Simulation summary

ordered CdS0.6Te0.4 (I-4m2, #119) / PET-OMat-S (machine-learned potential) / heat of formation -0.55 eV/atom
L12 MnNi3, Fe(Mn), 1/8 substitution / PBE / density of states within about 0.4 eV of the Fermi energy 0.948 states/eV per atom / spin polarization near the Fermi level -8.75 % / total spin magnetic moment of the cell 40.56 Bohr magnetons / largest single-site spin moment (m_max) 3.252 Bohr magnetons
C40 VSi2 (P6422), (0001) surface, 6.3 Å film / PBEsol / surface energy σ 2.36 J/m2
Al4GaAs5 (Cm) / r2SCAN / mh* (harmonic average over directions) 0.235 m0
NaMo3Se3 (P6_3/m, #176) / PBEsol / volume per atom 20.4 A^3/atom
SnSi3C4 (P-43m), Ga substituting for Sn, 1 in 8 / revPBE+D3(BJ) (remark: doubtful: it includes the strain energy of another functional's geometry) / substitution energy 0.01 eV
(100)-oriented ordered Si0.5Sn0.5 surface (Pmma, #51), H-passivated thin film, t = 16.6 Å / r2SCAN / computed band gap 0.82 eV
Nb2AsP (Imm2), (010) surface, 6.9 Å film / rev-vdW-DF2 (remark: doubtful: it includes the strain energy of another functional's geometry) / surface energy σ 2.64 J/m2
(10-11)-oriented ilmenite-type zinc metastannate surface, film thickness 8.8 Å / PBE / surface energy σ 1.45 J/m2
HfZr2N3 (Immm, #71) / SevenNet-l3i5 (machine-learned potential) / GH 122.9 GPa / VRH Young's modulus 316.9 GPa / VRH Poisson's ratio 0.289 / longitudinal sound velocity vl (polycrystalline) 6.696 km/s / polycrystalline transverse sound velocity 3.644 km/s / Debye temperature from elastic wave velocities 527.9 K
Ge2Sc2S5 (P-3m1, #164), free-standing 2D crystal, 1-layer / rev-vdW-DF2 / computed lowest direct band-gap energy E_dir 1.027 eV
(100)-oriented Li2AgSb surface (Cmcm, #63), film thickness 12.1 Å / PBE+D3(BJ) / ionization potential 3.30 eV